{"compound": "initially bare Si(100), with buckled dimers (p(2×2)), after adsorbing 8.5 F per nm²", "system": "reaction 1/2 F2(g) → F(surface), 1.18 nm² cell", "method": "rev-vdW-DF2//r2SCAN+rVV10", "remark": "r2SCAN+rVV10 missed its lab check on metals; a rebuilt layer, which a real surface needn't reach", "mean reaction energy between zero coverage and this coverage [eV]": -4.48, "mean differential reaction energy over the coverage step from 6.8 per nm² to this coverage [eV]": -4.00}
{"compound": "F adsorbed on clean GaN(101̄0), coverage 18.3 nm⁻²", "system": "reaction F(g) → F(surface), periodic surface cell, 0.99 nm² in area", "method": "rev-vdW-DF2//r2SCAN+rVV10", "remark": "not checked against measurements; a rebuilt layer, which a real surface needn't reach", "mean reaction energy between zero coverage and this coverage [eV]": -4.26}
{"compound": "reconstructed, initially bare β-Ga₂O₃(010) surface with 7.3 HF/nm² adsorbed", "system": "reaction HF(g) → HF(surface, split or whole), periodic surface cell, 1.37 nm² in area", "method": "RPBE//r2SCAN+rVV10", "remark": "not checked against measurements; a rebuilt layer, which a real surface needn't reach", "mean reaction energy between zero coverage and this coverage [eV]": -1.07, "mean differential reaction energy over the coverage step from 5.1 per nm² to this coverage [eV]": -0.67}
{"compound": "O adsorbed on clean RuAl(110), coverage 1.0 nm⁻²", "system": "reaction O(g) → O(surface), periodic surface cell, 1.00 nm² in area", "method": "rev-vdW-DF2//r2SCAN+rVV10", "remark": "r2SCAN+rVV10 missed its lab check; r2SCAN+rVV10's magnetism here may be an artefact", "mean reaction energy between zero coverage and this coverage [eV]": -6.23}
{"compound": "a-SiO₂ with surface OH (rearranged structure) after OH → Cl exchange at 1.4 sites/nm²", "system": "reaction OH(surface) + 1/2 Cl2(g) → Cl(surface) + 1/2 O2(g) + 1/2 H2(g), periodic surface cell, 1.45 nm² in area", "method": "HSE06//r2SCAN+rVV10", "remark": "not checked against measurements; one patch of a glass that a learned potential made", "mean reaction energy between zero coverage and this coverage [eV]": 1.82}
{"compound": "aluminum (110) surface, bare before adsorption, with 13.3 × 10¹⁴ I atoms/cm² adsorbed", "system": "reaction 1/2 I2(g) → I(surface), periodic surface cell, 0.90 nm² in area", "method": "r2SCAN+rVV10", "remark": "this method missed its lab check; a rebuilt layer, which a real surface needn't reach", "mean reaction energy between zero coverage and this coverage [eV]": -1.21, "mean differential reaction energy over the coverage step from 8.9 per nm² to this coverage [eV]": -0.54}
{"compound": "molybdenum (100) surface, bare before adsorption, with 5.1 × 10¹⁴ S atoms/cm² adsorbed", "system": "reaction 1/2 S2(g) → S(surface), periodic surface cell, 0.79 nm² in area", "method": "r2SCAN+rVV10", "remark": "this method missed its lab check; r2SCAN+rVV10's magnetism here may be an artefact", "mean reaction energy between zero coverage and this coverage [eV]": -4.55, "mean differential reaction energy over the coverage step from 2.5 per nm² to this coverage [eV]": -4.54}
{"compound": "chlorine-modified α-Al₂O₃(0001) (7.3 O/nm² of the bare surface replaced, each by 2 Cl)", "system": "reaction O(surface) + Cl2(g) → 2 Cl(surface) + 1/2 O2(g), periodic surface cell, 1.37 nm² in area", "method": "rev-vdW-DF2//r2SCAN+rVV10", "remark": "not checked against measurements; a rebuilt layer, which a real surface needn't reach", "mean reaction energy between zero coverage and this coverage [eV]": 0.21}